Simulation summary

formula  space group  case  theory  result
HfNb2MoO6  R3  -  HSE  calculated band gap 0.0 eV
YB4  P4/mbm  V substituting for Y, 1 in 8  GGA-PBEsol  substitution energy 4.4 eV